First-principles data

EAM (force field) gives Ag$_{5}$Pd$_{4}$ (C2/m) (-0.75% isotropic strain within the (001) plane) an energy relative to the unstrained cell of 0.834 meV/atom and a mean in-plane stress, positive in tension of -1.146 GPa.